Calculations on the etch step (*O)SiF3 + MeOH(g) → *OH + SiF3(OCH3)(g) (MeOH breaking the last Si-O back bond; once the site has reacted with 1 HF) on α-quartz SiO2(0001) with 9.7 geminal silanols per nm² (1.44 nm² cell) with HSE06-D3(BJ)//r²SCAN+rVV10 (remark: r2SCAN+rVV10 missed its lab check on barriers) yield an activation energy from the adsorbed state of 1.24 eV, an E(TS) − E(separated reactants) of 0.68 eV, an activation energy of the reverse reaction starting from the adsorbed products of 0.70 eV and an overall energy barrier (largest increase from any state to a subsequent one, including desorption) of 1.24 eV.
With rev-vdW-DF2//r²SCAN+rVV10, we obtain for the reaction GeCl2(g) → GeCl2* (addition to dangling bonds; the Ge atom bridges the two sites) at two bonded surface atoms (bare Si and bare Si) on otherwise H-terminated Si(110) (1.25 nm² cell) (remark: r2SCAN+rVV10 missed its lab check on barriers; a barrierless path may exist; a lower path may exist) an activation energy from the adsorbed state of 0.14 eV, an apparent activation energy (TS relative to the separated reactants) of -0.74 eV and an Ea,rev of 0.39 eV.